Simulation summary

[DFT-PBEsol] Au4GeBi2 (110) surface [P21/m], film thickness 9.0 Å: ⟨dNN⟩ = 2.699 Å, vertical distance between the film's topmost and bottommost nuclei = 7.518 Å, minimum interatomic distance = 2.596 Å
[DFT-r2SCAN] In9Mg2Sr [P4/mmm], neutral strontium-on-indium antisite defect (SrIn) (site 3 of 4), supercell size: 24 atoms, reference: pure elements: ΔEf = -0.57 eV
[MACE-MPA-0 (machine-learned potential)] Hg2CdSe2Te [Cmc21]: lowest zone-center optical phonon frequency (negative if imaginary) = 22.46 1/cm
[DFT-PBEsol] Mg2TiO4 [P4122]: formation energy from the elements = -3.00 eV atom⁻¹ [measured: Mg2TiO4 (Fd-3m): formation enthalpy -2165 kJ/mol (298 K)]
[DFT-r2SCAN] Al3CoRu2 [P4/nmm], neutral ruthenium-on-aluminum antisite defect (RuAl) (8-fold site), 24-site supercell: DOS within ~0.4 eV of EF = 0.494 states/eV per atom, spin polarisation near the Fermi level = 1.11 %, largest local magnetic moment (spin contribution) = 1.328 Bohr magnetons
[DFT-PBEsol] Bi2VZr3Hf3 [P31m], substitutional titanium impurity at the zirconium site (Ti_Zr), substituted fraction x = 1/9: ΔE_sub = 0.56 eV
[DFT-r2SCAN] Fe3AlSi2 [P4/mmm], (110) surface, 3.9 Å film: total magnetic moment per atom = 1.14 μB per atom
[DFT-r2SCAN] Pd4PtZr [F-43m]: formation energy from the elements = -0.45 eV atom⁻¹
[rVV10] Mo5Nb4Ti (101) surface [P4/mmm], film thickness 12.5 Å (remark: doubtful: it includes the strain energy of another functional's geometry): γ_surf = 3.11 J m-2
[DFT-r2SCAN] HgSn5Se6 (010) surface [C2/m], film thickness 18.8 Å: DOS within ~0.2 eV of EF = 0.193 states/eV per atom
[DFT-HSE06] Zn3CdS2Se2 [Pm], neutral selenium vacancy (VSe) (next to 4 Zn), 32-site supercell: average outward breathing displacement of the defect's nearest neighbours = -0.195 Å, max. displacement of host atoms = 0.656 Å
[DFT-r2SCAN] ordered GaP0.8As0.2 (100) surface [I-4m2], film thickness 3.9 Å: γ_surf = 0.68 J m-2